DFT results

formula, symmetry, system, method, remark, result
Ba2SrO3, No. 164, -, DFT (PBEsol), without LO-TO splitting, highest optical phonon frequency at Γ 406 cm-1
GaAlAsSb, P3m1, -, mBEEF, -, calculated lowest direct band-gap energy E_dir 0.707 eV
YBiO2I2, No. 99, "+3% biaxial strain in (001), no Poisson relaxation", evGW@r²SCAN, -, calculated lowest direct band-gap energy E_dir 3.705 eV
TiTe3, P21/m, at 8 GPa, rVV10, without LO-TO splitting, highest optical phonon frequency at Γ 270 cm-1